Simulation summary

When BaNiO3 (P63/mmc) is calculated with r²SCAN, the density is 6.49 g/cm³, the energy above competing phases is 134 meV/atom and the cohesive energy is 4.87 eV/atom.